DFT results

Al6Ag6Na (Immm) / r2SCAN meta-GGA / bulk modulus 84 GPa
AuNiGe2 (P-3m1) / r2SCAN meta-GGA / density 10.28 g/cm³ / energy above competing phases 42 meV/atom / cohesive energy 4.05 eV/atom / states at Fermi level 0.41 per eV per atom
ordered In0.5Ga1.5O3 (Cm) / Boltzmann equation in r²SCAN / share of the lattice thermal conductivity that is tunnelling between modes at 300 K by the Boltzmann equation in r2SCAN 10.00 % / ratio of the best direction's lattice thermal conductivity to the worst's at 300 K by the Boltzmann equation in r2SCAN 2.62 / lattice thermal conductivity in its worst direction at 300 K by the Boltzmann equation in r2SCAN 2.21 W/(m K) / mean width of the phonons, as a share of their frequency, at 300 K by the Boltzmann equation in r2SCAN 2.80 % / mean lattice thermal conductivity at 300 K by the Boltzmann equation in r2SCAN 3.95 W/(m K) / mean lattice thermal conductivity in r2SCAN at 300 K in grains of 20 nm 2.34 W/(m K)
Mn5GeSi2(011) surface (Amm2) / r2SCAN meta-GGA / surface energy 1.66 J/m²
SrCa3Sn4O12 (Pm) / r2SCAN meta-GGA / lattice thermal conductivity in its best direction at 300 K by the Boltzmann equation in r2SCAN 5.18 W/(m K)
BiTl2SbTe4 (P2/m) / HSE06 hybrid DFT / calculated band gap 0.46 eV
Mo7Ti (P4/mmm) / r2SCAN meta-GGA / width of the hyperbolic range of photon energy 0.00 eV / chroma C* 3 / lightness L* 82 / redness a* 0.00 / yellowness b* 3 / least plasma energy over polarisations 6.66 eV
NaB6 (Pm-3m), wavelength: 1240, thickness: 10 / r²SCAN, for the best-conducting or the mean polarisation / energy of the lowest plasmon for the best-conducting or the mean polarisation 2.26 eV
Al2Ca3As4(10-1) surface (C2/c) / r²SCAN+rVV10 / surface energy 0.69 J/m²
Ba3Pd2Au3 (P-62m) / r2SCAN meta-GGA / energy of formation -0.69 eV per atom
ordered In1.5Ga0.5O3 (R-3) / r2SCAN meta-GGA / energy of formation -1.89 eV per atom
InY3S6 (Cmc21) / r2SCAN meta-GGA / net moment 0.00 μB per atom
Lu4Ba3O9 (R3) / r2SCAN meta-GGA / lattice thermal conductivity in its best direction at 300 K by the Boltzmann equation in r2SCAN 1.62 W/(m K)
Cu2TeBr (I-42d) / r2SCAN meta-GGA / shear modulus 10 GPa / Young's modulus 28 GPa
ordered MgTe0.5Se0.5(01-15) surface (R3m) / r2SCAN meta-GGA (remark: may be polar) / surface energy 0.58 J/m²
Y2PPo (R-3m) / r2SCAN meta-GGA / energy of formation -1.62 eV per atom
La4AgTe3 (P2/c) / r²SCAN+rVV10 / density 6.56 g/cm³ / energy above competing phases 39 meV/atom / cohesive energy 4.85 eV/atom / states at Fermi level 0.82 per eV per atom
MnCo3Na3O8 (R-3m) / Boltzmann equation in r²SCAN+U (remark: without scattering by spins) / ratio of the lattice thermal conductivity in r2SCAN+U at 300 K in the best direction to that in the worst 3.63 / lattice thermal conductivity in r2SCAN+U at 300 K in the worst direction 5.64 W/(m K) / mean lattice thermal conductivity at 300 K by the Boltzmann equation in r2SCAN+U 15.53 W/(m K)
SnGa4Sb2Se (I-4), temperature: 600, bands: hse06, doping: 19 / Boltzmann transport with scattering in proportion to the density of states (r²SCAN's bands fitted to HSE06's, with spin-orbit coupling) / Seebeck coefficient with 10¹⁹ electrons per cm³ at 600 K, with scattering in proportion to the density of states -93 μV/K / Seebeck coefficient with 10¹⁹ holes per cm³ at 600 K, with scattering in proportion to the density of states 138 μV/K
Tl4As2S5 (Cm), (010) surface / r²SCAN+rVV10 / surface energy 0.29 J/m²
Tl2Cu2ZrTe4 (C2/m) / r²SCAN+rVV10 / bulk modulus 40 GPa
Sb2OSe2 (P4/nmm) / vdW-DF-cx / net moment 0.00 μB per atom
scheelite-type MoBaO4 / Boltzmann equation in r²SCAN / share of the lattice thermal conductivity that is tunnelling between modes at 300 K by the Boltzmann equation in r2SCAN 8.92 % / ratio of the best direction's lattice thermal conductivity to the worst's at 300 K by the Boltzmann equation in r2SCAN 1.24 / lattice thermal conductivity in r2SCAN at 300 K in the worst direction 2.23 W/(m K) / mean width of the phonons, as a share of their frequency, at 300 K by the Boltzmann equation in r2SCAN 2.36 % / mean lattice thermal conductivity at 300 K by the Boltzmann equation in r2SCAN 2.58 W/(m K)
Cu13Ni3 (C2/m) / r²SCAN, for the best-conducting or the mean polarisation (remark: above a zero of ε1 at 4.72 eV that is too damped to count) / energy of the lowest plasmon for the best-conducting or the mean polarisation 10.52 eV